Computed values

At the PET-MAD-S 1.6 (machine-learned potential) level, In3BP3As in Amm2 shows a bulk modulus B0 of 72 GPa. According to optB88-vdW, cubic NbIrSi in F-43m, #216 has a bulk modulus B0 of 202 GPa. According to DFT-PBEsol, orthorhombic IrAlO₄ in Cmmm, #65 has a bulk modulus B0 of 241 GPa. At the optB88-vdW level, tetragonal Ba₄SbSe₂Br in I4/mmm, #139 shows a bulk modulus B0 of 31 GPa. At the DFT-PBEsol level, NbIrPb in F-43m shows a bulk modulus B0 of 176 GPa. At the DFT-PBEsol level, triclinic CdHgIn₂F₁₀ in P-1, #2 shows a bulk modulus B0 of 30 GPa. According to PET-OMAD-S (machine-learned potential), trigonal Zn₈Se₃Te₅ in P3m1, #156 has a bulk modulus B0 of 53 GPa. At the MACE-MPA-0 (machine-learned potential) level, tetragonal CaCo₂Si₂N in I4/mmm, #139 shows a bulk modulus B0 of 129 GPa. At the DFT-PBEsol level, tetragonal MnSnAl in P4₂/mmc, #131 shows a bulk modulus B0 of 95 GPa. According to MACE-MPA-0 (machine-learned potential), orthorhombic In₃GaN₃Sb in Pmm2, #25 has a bulk modulus B0 of 85 GPa. At the DFT-PBEsol level, tetragonal CaCo₂BP in I4mm, #107 shows a bulk modulus B0 of 98 GPa. According to DFT-PBEsol, tetragonal RhNi₂Sn in P4/mmm, #123 has a bulk modulus B0 of 201 GPa.